{"compound": "amorphous InGaZnO4 of low density (5.24 g/cm³)", "system": "O atom (bonded to 3 In and 1 Zn; 2.67 Å from the defect) at interstitial H (charge -1; as H on metal; nearest metals In at 1.8 Å, In at 1.9 Å, Zn at 2.6 Å, Ga at 2.8 Å and In at 3.4 Å)", "method": "r²SCAN", "remark": "not checked against measurements; a learned potential made the glass; usually not the lowest form at this charge; includes a lasting rearrangement of the glass; without the cell's charged background, about 0.2 eV higher per unit of positive charge; with the core hole its sign may differ", "O 1s binding energy shift without final-state effects, relative to the O average in the defect-free film [eV]": -0.18, "initial-state O 1s core-level shift (CLS) from the same atom's binding energy in the pristine structure [eV]": 0.04}
{"compound": "amorphous SiO2 with 4.1 Si-CH3 per nm²", "system": "band of the symmetric C-H stretch of CH3 bonded to Si (6 modes per cell), 1.5 nm² cell", "method": "r²SCAN+rVV10", "remark": "such values missed their lab check in r2SCAN+rVV10; one small patch, and a learned potential made the glass", "intensity-weighted harmonic frequency ΣI_iω_i/ΣI_i [1/cm]": 3038, "band position with Morse anharmonic correction [1/cm]": 2914, "harmonic band position after H → D exchange [1/cm]": 2186}